We ran r2SCAN on r2SCAN+rVV10 geometries on a C atom (in C4H12HfN2; bonded to 3 H and N; one of 4 alike) of the adsorbed product of the step O-H* + O-Hf(NMe2)3* → (O)2Hf(NMe2)2* + HNMe2 (earlier: Hf(NMe2)4 binds at O-H and loses NMe2 as HNMe2) on amorphous Ta2O5 bearing 4.7 OH groups per square nanometer (coverage 0.79 per nm²) (remark: one small patch, and a learned potential made the glass; the surface is metastable, as it has a lower form; the product may have lower forms) and found that its Bader charge of C (ground state) is 0.37 e, its Bader charge of C (with the core hole, counting its charge) is -0.74 e, its adsorbate's gain of Bader electrons with the core hole (which overstates the charge transfer) is 0.13 and its range of the initial-state C 1s shifts over the like atoms (highest less lowest) is 0.44 eV.
We ran LAK on r2SCAN geometries on an In atom (bonded to 6 O at 2.05 to 2.37 Å) in amorphous oxide with a metal composition of In:Ga:Zn = 2:1:3 (defect-free, quenched sample 6) (remark: such values missed their lab check, which had only other elements; a learned potential made the glass) and found that its quadrupole coupling C_Q of ¹¹⁵In is 254 MHz.